Compound	Space group	Method	B0 [GPa]
KSbO₃	R-3	r²SCAN	77
La₃RhPd	R3	r²SCAN	55